DFT results

the gas-phase dissociation α-terpinene⁺ → C9H13 (SMILES C[CH]C1=CC=C(C)CC1) + CH3⁺ (parent molecule: 1-isopropyl-4-methyl-1,3-cyclohexadiene) was studied in ωB97M-V//ωB97X-D3(BJ) (remark: not checked against measurements), where its fragmentation energy at 0 K equals 5.34 eV.
The Mg_Si defect in beta-Si₃N₄ (P6₃/m) (charge -1, spin 1/2, about Cs symmetry, nucleus: Si with 4 N at 1.73 to 1.74 Å, 3.34 Å from the atom with the most spin, mean of 4 alike) was studied in DD-PBE0 on HSE06 geometries, where its net unpaired spin inside the atomic Voronoi polyhedron equals 0.000 electrons.